First-principles data

Calculations on MnFe$_{11}$Ir$_4$ in Pm$\bar{3}$m with DFT-PBEsol yield a D(E) averaged from about 0.4 eV below to about 0.4 eV above E$_F$ of 0.905 states/eV per atom, a spin polarization ratio near the Fermi energy of 12.69 %, a max. atomic spin moment m$_s$ of 2.681 Bohr magnetons and a Fe$_3$Ir–Mn$_3$Ir mixing energy (Fm$\bar{3}$m endmembers as reference) of 19.39 meV/atom.

Calculations on Ta$_{14}$WMo in P4/mmm with DFT-r2SCAN yield a D(E) averaged from about 0.4 eV below to about 0.4 eV above E$_F$ of 1.156 states/eV per atom.

With DFT-PBEsol, we obtain for BaLaZr$_2$N$_5$ in P4/mmm a D(E) averaged from about 0.4 eV below to about 0.4 eV above E$_F$ of 0.577 states/eV per atom.

Calculations on a neutral Sc vacancy in Sc3MnAl3Si2 in P31m (27-atom cell) with r²SCAN+rVV10 (remark: not the ground state) yield a D(E) averaged from about 0.4 eV below to about 0.4 eV above E$_F$ of 0.409 states/eV per atom, a spin polarization ratio near the Fermi energy of -36.37 % and a max. atomic spin moment m$_s$ of 3.202 Bohr magnetons.

With DFT-r2SCAN, we obtain for an arsenic atom occupying a cobalt lattice site in Co$_2$AlSi$_2$ in P$\bar{3}$m1 (16.7% As) a D(E) averaged from about 0.4 eV below to about 0.4 eV above E$_F$ of 0.324 states/eV per atom.

With DFT-r2SCAN, we obtain for an indium atom occupying a silicon lattice site in CrB-type yttrium monosilicide (1 in 16) a D(E) averaged from about 0.4 eV below to about 0.4 eV above E$_F$ of 0.510 states/eV per atom.

With r²SCAN+D4, we obtain for Cd$_2$Cu$_3$Ga in P6$_3$/mmc (remark: doubtful) a D(E) averaged from about 0.4 eV below to about 0.4 eV above E$_F$ of 0.184 states/eV per atom.

Calculations on neutral antisite rhodium on the tin sublattice in RhPtPdSn in Pmmm (32-atom cell) with DFT-HSE06 yield a D(E) averaged from about 0.4 eV below to about 0.4 eV above E$_F$ of 0.689 states/eV per atom.

Calculations on a neutral oxygen interstitial in Si$_8$CGe$_7$ in Cm (32-atom cell) with GFN1-xTB (tight binding) yield a D(E) averaged from about 0.4 eV below to about 0.4 eV above E$_F$ of 0.111 states/eV per atom.

Calculations on a neutral manganese vacancy defect in ScMnPt$_2$ in P4/mmm (32-atom cell) with vdW-DF yield a D(E) averaged from about 0.4 eV below to about 0.4 eV above E$_F$ of 0.486 states/eV per atom, a spin polarization ratio near the Fermi energy of -71.68 %, a net spin magnetisation per cell of 27.61 Bohr magnetons and a max. atomic spin moment m$_s$ of 3.948 Bohr magnetons.

Calculations on CoNiSi in Pnma with DFT-PBEsol yield a D(E) averaged from about 0.4 eV below to about 0.4 eV above E$_F$ of 0.788 states/eV per atom.

Calculations on a neutral niobium interstitial in TaNbC$_2$ in P31m (36-atom cell) with rMS-RPBEl yield a D(E) averaged from about 0.4 eV below to about 0.4 eV above E$_F$ of 0.465 states/eV per atom.

With r²SCAN+SOC, we obtain for a neutral platinum interstitial in LaPt$_4$Ge$_{12}$ in Im$\bar{3}$ (34-atom cell) a D(E) averaged from about 0.4 eV below to about 0.4 eV above E$_F$ of 0.343 states/eV per atom.

Calculations on MgRh2Ga4 in P42/mnm with DFT-r2SCAN yield a D(E) averaged from about 0.4 eV below to about 0.4 eV above E$_F$ of 0.363 states/eV per atom.

Calculations on a lithium atom occupying a gallium lattice site in FeCo$_5$Ga$_2$ in I4/mmm (1 in 8) with DFT-PBEsol yield a D(E) averaged from about 0.4 eV below to about 0.4 eV above E$_F$ of 0.839 states/eV per atom, a spin polarization ratio near the Fermi energy of -50.51 %, a net spin magnetisation per cell of 36.74 Bohr magnetons and a max. atomic spin moment m$_s$ of 2.736 Bohr magnetons.

With BEEF-vdW, we obtain for TaWCr$_2$ in Fm$\bar{3}$m a D(E) averaged from about 0.4 eV below to about 0.4 eV above E$_F$ of 0.649 states/eV per atom.

Calculations on Pt$_5$PdCo$_5$Ni in Cm with DFT-PBEsol yield a D(E) averaged from about 0.4 eV below to about 0.4 eV above E$_F$ of 1.209 states/eV per atom, a spin polarization ratio near the Fermi energy of -53.08 % and a max. atomic spin moment m$_s$ of 1.895 Bohr magnetons.

Calculations on a neutral titanium vacancy defect in ZrTi$_3$C$_2$ in P$\bar{3}$m1 (36-atom cell) with DFT-PBEsol yield a D(E) averaged from about 0.4 eV below to about 0.4 eV above E$_F$ of 0.854 states/eV per atom.

With DFT-r2SCAN, we obtain for FeInGaO$_4$ in Imma a D(E) averaged from about 0.4 eV below to about 0.4 eV above E$_F$ of 0.118 states/eV per atom, a spin polarization ratio near the Fermi energy of -87.69 % and a max. atomic spin moment m$_s$ of 3.593 Bohr magnetons.

With vdW-DF2, we obtain for Ru3IrCu2Al6 in P4mm a D(E) averaged from about 0.4 eV below to about 0.4 eV above E$_F$ of 0.427 states/eV per atom.

With DFT-r2SCAN, we obtain for a silver atom occupying a lead lattice site in β-LiPb in Pm$\bar{3}$m (1 in 16) a D(E) averaged from about 0.4 eV below to about 0.4 eV above E$_F$ of 0.327 states/eV per atom.

With DFT-r2SCAN, we obtain for a neutral tellurium vacancy defect (site 5 of 5) in La$_4$BiTe$_7$ in P$\bar{4}$m2 (24-atom cell) a D(E) averaged from about 0.4 eV below to about 0.4 eV above E$_F$ of 0.296 states/eV per atom.

Calculations on a neutral molybdenum vacancy defect in TaMo$_4$Si$_3$ in C2/c (32-atom cell) with DFT-r2SCAN yield a D(E) averaged from about 0.4 eV below to about 0.4 eV above E$_F$ of 0.594 states/eV per atom.

With DFT-r2SCAN, we obtain for a zinc atom occupying a silver lattice site (11-fold site) in Au$_2$Ag$_7$ in P$\bar{6}$2m (1 in 21) a D(E) averaged from about 0.4 eV below to about 0.4 eV above E$_F$ of 0.246 states/eV per atom.